First-principles data

F6GeMn2 (P-31m, trigonal) / DFT (r2SCAN) / hole eff. mass (directional harmonic avg.) 3.289 m₀ / largest local magnetic moment (spin contribution) 4.607 μ_B
yttrium scandium indium nitride YScInN3 (Imm2, orthorhombic), +1.5% uniaxial strain parallel to [001] / MS2 (remark: doubtful) / hole eff. mass (directional harmonic avg.) 0.618 m₀